r²SCAN run on Cu7Ag2 in P-31m, shear strain of +3% between the [0001] and [1-100] directions (remark: doubtful) finished: density of states within about 0.2 eV of the Fermi level = 0.254 states/eV per atom
PBEsol run on Sc5AsO4 in Immm (remark: without LO-TO splitting) finished: highest zone-center phonon frequency = 486 cm⁻¹
PBEsol run on In2Zr2Se3S3 in Pm, +2% equibiaxial strain in (001) finished: calculated band gap = 0.00 eV
PBEsol run on Y2ScNi9 in R-3m, 6 GPa finished: net magnetic moment = 0.00 μB per atom
SCAN run on Mg2MoInO6 in R3 finished: net magnetic moment = 0.10 μB per atom
r²SCAN run on RbAsS3 in Immm, in the CsAsS3 lattice (remark: doubtful) finished: hole mass (harmonic mean over directions) = 1.339 m_e
HSE06 run on MnPt3Ni4 in P4/mmm, +0.5% equibiaxial strain in (001) (remark: not the ground state) finished: calculated band gap = 0.00 eV
PBEsol run on MgZnO2 in Cm, -0.8% biaxial strain in the (001) plane (remark: doubtful) finished: hole mass (harmonic mean over directions) = 0.954 m_e
PET-OMat-S (machine-learned potential) run on Hf2NbGe2 in P4/mbm finished: formation energy = -0.69 eV per atom
PET-OMat-S (machine-learned potential) run on BaSn2O5 in C2/m (remark: without LO-TO splitting) finished: highest zone-center phonon frequency = 752 cm⁻¹
AM05 run on ZrNb2Mn in P4/mmm, under uniaxial strain of +4.5% in the [110] direction, other dimensions fixed finished: calculated band gap = 0.00 eV
r²SCAN run on InGaSc5Sb7 in R3m finished: density = 4.304 g/cm³, mean distance to the nearest neighbour = 2.806 Å, lattice constant a = 4.579 Å, lattice constant c = 80.40 Å, mean distance from the Sc site to its 4 nearest neighbours = 2.842 Å